Crystal; Symmetry; System; Theory; Volume [Å³/atom]
TiPt₆Si₆; P6/mmm; at 10 GPa; CHGNet 0.3.0 (machine-learned potential); 15